Computed values

SCAN run on NbRu (Cmmm) (remark: doubtful: it includes the strain energy of another functional's geometry) finished: total-energy difference E − E_P4/mmm = 155.6 meV/atom
AM05 run on Pb2HfTiO6 (R3m) (remark: doubtful: it includes the strain energy of another functional's geometry) finished: total-energy difference E − E_P4/mmm = -27.02 meV/atom
PBEsol+U run on Pb2SnTiO6 (R3m) (remark: doubtful: it includes the strain energy of another functional's geometry) finished: total-energy difference E − E_P4/mmm = -13.57 meV/atom
LAK run on NiPd (Pm-3m) (remark: doubtful: it includes the strain energy of another functional's geometry) finished: total-energy difference E − E_P4/mmm = 31.31 meV/atom